Simulation summary

At the r2SCAN level, W(Ni) in B2 nickel monoaluminide in No. 221 (remark: not checked against measurements) shows an isotropic principal value of the elastic dipole (positive if it expands the crystal) of 9.7 eV.
According to RPBE, C on N's site in rock-salt TiN in Fm-3m (remark: not checked against measurements) has an isotropic principal value of the elastic dipole (positive if it expands the crystal) of 1.9 eV.
At the r2SCAN level, Coᵢ in alpha-germanium (lowest-energy configuration for each charge state) shows an isotropic principal value of the elastic dipole (positive if it expands the crystal) (charge +1, Fermi level at the valence band top) of 3.4 eV.
At the r2SCAN level, the (Hᵢ–Cu(Ga)) defect complex in ZB gallium(III) arsenide (lowest-energy configuration for each charge state) shows an isotropic principal value of the elastic dipole (positive if it expands the crystal) (charge -1, Fermi level at the valence band top) of 2.1 eV.